{"compound": "NbGa", "space_group": "Cmmm", "method": "DFT (PBEsol)", "lowest zone-center optical phonon frequency (negative if imaginary) [cm⁻¹]": 76.65, "electron-phonon coupling constant λ": 0.473, "electron mean free path λ (300 K) [nm]": 7.926}
{"compound": "NbRuPdCu", "space_group": "Pmmm, #47", "method": "DFT (PBEsol)", "lowest zone-center optical phonon frequency (negative if imaginary) [cm⁻¹]": 126.6, "electron-phonon coupling constant λ": 0.170, "electron mean free path λ (300 K) [nm]": 19.43}
{"compound": "RbAlSbH", "space_group": "P3m1, #156", "method": "DFT (PBEsol)", "lowest zone-center optical phonon frequency (negative if imaginary) [cm⁻¹]": 73.63, "average high-frequency dielectric constant": 7.272, "directionally averaged long-wavelength refractive index": 2.697, "n_e − n_o": -0.731}
{"compound": "Sr3SbBr3", "space_group": "Pm-3m, #221", "method": "PET-MAD-S 1.6 (machine-learned potential)", "lowest zone-center optical phonon frequency (negative if imaginary) [cm⁻¹]": 44.39}
{"compound": "Ta2Pd", "space_group": "I4/mcm, #140", "method": "EAM (force field)", "lowest zone-center optical phonon frequency (negative if imaginary) [cm⁻¹]": 54.62}
{"compound": "PdCu2", "space_group": "C2/m, #12", "system": "at 4 GPa", "method": "DFT (PBEsol)", "lowest zone-center optical phonon frequency (negative if imaginary) [cm⁻¹]": 115.2}
{"compound": "Sn2Ge5C", "space_group": "Cmm2", "method": "DFT (r2SCAN)", "lowest zone-center optical phonon frequency (negative if imaginary) [cm⁻¹]": 68.87}
{"compound": "SrPbWMoO8", "space_group": "I-4", "method": "hybrid DFT (HSE06)", "lowest zone-center optical phonon frequency (negative if imaginary) [cm⁻¹]": 57.26}
{"compound": "Ag5Cu3", "space_group": "P4/mmm, #123", "system": "-1.5% axial strain in the [110] direction", "method": "DFT (r2SCAN)", "lowest zone-center optical phonon frequency (negative if imaginary) [cm⁻¹]": 47.20}
{"compound": "TaAg2Al3", "space_group": "P4mm, #99", "method": "DFT (r2SCAN)", "lowest zone-center optical phonon frequency (negative if imaginary) [cm⁻¹]": 40.26}
{"compound": "MgLa2GeO6", "space_group": "R-3", "method": "hybrid DFT (HSE06)", "lowest zone-center optical phonon frequency (negative if imaginary) [cm⁻¹]": 34.93}
{"compound": "Mo2Ag2Cu", "space_group": "I4mm", "method": "PET-OMat-S (machine-learned potential)", "lowest zone-center optical phonon frequency (negative if imaginary) [cm⁻¹]": 72.44}
{"compound": "MoOBr2I2", "space_group": "C2/m", "system": "+0.75% biaxial strain in the (001) plane", "method": "DFT (LDA)", "lowest zone-center optical phonon frequency (negative if imaginary) [cm⁻¹]": 41.88}
{"compound": "GaBP2", "space_group": "P3m1, #156", "method": "PET-OMat-S (machine-learned potential)", "lowest zone-center optical phonon frequency (negative if imaginary) [cm⁻¹]": 65.35}
{"compound": "1T-NbSe2", "space_group": "P-3m1", "system": "+5.4% shear strain between [11-20] and [0001]", "method": "GFN1-xTB (tight binding)", "lowest zone-center optical phonon frequency (negative if imaginary) [cm⁻¹]": 105.6}
{"compound": "CsCl2", "space_group": "I4/mmm", "system": "-0.5% uniaxial strain along [100]", "method": "DFT (PBEsol)", "lowest zone-center optical phonon frequency (negative if imaginary) [cm⁻¹]": 20.16, "average high-frequency dielectric constant": 3.224, "directionally averaged long-wavelength refractive index": 1.795}